Task: estimate the PBEsol+U+SOC result for Ag2Cu2EuGe4Sr (C222).
Answer: total magnetic moment per atom 0.69 μ_B/atom

Task: estimate the r2SCAN result for Hf2Co6B (hafnium cobalt boride) (Fm-3m).
Answer: total magnetic moment per atom 0.32 μ_B/atom

Q: What does PBEsol give for Cr3Fe2Ir4 (Immm) (remark: not the ground state; doubtful: two programs disagree under PBEsol)?
A: The total magnetic moment per atom is 0.41 μ_B/atom.

Q: What does PBEsol give for a (110) slab of intermetallic MgZrAg (around 12 Å in thickness, indices relative to the ordered structure's axes, outermost Ag exchanged for Cu)?
A: The total magnetic moment per atom is 0.05 μ_B/atom.

Q: What does HSEsol give for the (100) surface of YCo2Ga2 (I4/mmm) (4.0 Å film) (remark: doubtful)?
A: The total magnetic moment per atom is 0.54 μ_B/atom.

Q: What does HSE06 give for a (11-20) slab of Co2GeMn2Si (P-6m2) (film thickness 7.9 Å)?
A: The total magnetic moment per atom is 1.61 μ_B/atom.

Task: estimate the r2SCAN result for a (110) slab of intermetallic Mn2RuSn (F-43m) (film thickness 6.4 Å).
Answer: total magnetic moment per atom 1.91 μ_B/atom

Q: What does r2SCAN give for S4Se4UZr3 (Pm)?
A: The total magnetic moment per atom is 0.17 μ_B/atom.

Task: estimate the PBEsol result for RuCo2PtSi2 (ruthenium cobalt platinum silicide) (P4mm).
Answer: total magnetic moment per atom 0.12 μ_B/atom

Q: What does PBEsol give for intermetallic CrAl8 (I4/mmm)?
A: The total magnetic moment per atom is 0.26 μ_B/atom.

Q: What does PBEsol give for a (001) slab of manganese disilicide (thickness t ≈ 15 Å)?
A: The total magnetic moment per atom is 0.15 μ_B/atom.

Task: estimate the PBEsol result for a (110) film of VPt3Zn2 (about 8 Å thick ({110} on the underlying tetragonal axes), with Ni for the outermost Pt).
Answer: total magnetic moment per atom 0.10 μ_B/atom

Task: estimate the PBEsol result for HfZrCoSi2 (hafnium zirconium cobalt silicide) (I-4m2).
Answer: total magnetic moment per atom 0.20 μ_B/atom

Task: estimate the PBEsol result for Co2NiPtCu6 (Pm).
Answer: total magnetic moment per atom 0.31 μ_B/atom

Q: What does LDA give for cesium nickel tribromide (P63/mmc)?
A: The total magnetic moment per atom is 0.40 μ_B/atom.

Q: What does PBEsol give for the (001) surface of FeF2 (Pbcn) (9.8 Å film) (remark: not the ground state)?
A: The total magnetic moment per atom is 1.33 μ_B/atom.

Task: estimate the GAM result for intermetallic Hf3Mn2Ir (P4/mmm).
Answer: total magnetic moment per atom 0.14 μ_B/atom

Q: What does r²SCAN+rVV10 give for a (10-10) slab of MnFeAs (manganese iron arsenide) (P-62m) (film thickness 10.7 Å)?
A: The total magnetic moment per atom is 1.82 μ_B/atom.

Task: estimate the HSE12s result for a (010) slab of double perovskite La2NiO6Pt (film thickness 5.7 Å).
Answer: total magnetic moment per atom 0.20 μ_B/atom

Task: estimate the HSE06 result for ErCuGe (erbium copper germanide) (P63mc).
Answer: total magnetic moment per atom 1.01 μ_B/atom

Task: estimate the r2SCAN result for a (101) slab of Mn3B2 (manganese boride) (P4/mbm) (film thickness 5.1 Å).
Answer: total magnetic moment per atom 1.24 μ_B/atom

Task: estimate the PBEsol+U result for Cs2MgMnF6 (cesium magnesium manganese fluoride) (P4/mmm).
Answer: total magnetic moment per atom 0.50 μ_B/atom

Q: What does MGGAC give for SmScO3 (Pnma)?
A: The total magnetic moment per atom is 1.00 μ_B/atom.

Task: estimate the r2SCAN result for the (101) surface of VRu3Ge2 (P4/mmm) (11.3 Å film).
Answer: total magnetic moment per atom 0.00 μ_B/atom

Task: estimate the PBEsol result for MnNiZn4Cd2 (P4/mmm).
Answer: total magnetic moment per atom 0.39 μ_B/atom

Q: What does MS-B86bl give for the (100) surface of FeCoPtNi (I-4m2) (5.5 Å film)?
A: The total magnetic moment per atom is 1.56 μ_B/atom.

Task: estimate the r2SCAN result for intermetallic Co2NiPt7Pd2 (I4mm).
Answer: total magnetic moment per atom 0.69 μ_B/atom

Q: What does PBEsol give for a (100) slab of intermetallic WRh2Co (~8 Å thick ({0001} of the parent hexagonal lattice), outermost Co replaced by Mo)?
A: The total magnetic moment per atom is 0.07 μ_B/atom.

Task: estimate the PBEsol result for a (100) slab of Na3CrO4 (sodium chromium oxide) (I-42m) (film thickness 10.0 Å).
Answer: total magnetic moment per atom 0.12 μ_B/atom

Q: What does HISS give for a (010) slab of AgTl2CrCl6 (silver thallium chromium chloride) (C2/m) (film thickness 10.3 Å)?
A: The total magnetic moment per atom is 0.30 μ_B/atom.

Task: estimate the HISS result for MnFe2F8 (manganese iron fluoride) (I-42m) (remark: not the ground state).
Answer: total magnetic moment per atom 1.36 μ_B/atom

Q: What does PBEsol give for a (100) slab of intermetallic V3Mo (thickness ≈ 9 Å, indexed as {100} in the underlying cubic cell, Cr substituted for the outermost V)?
A: The total magnetic moment per atom is 0.53 μ_B/atom.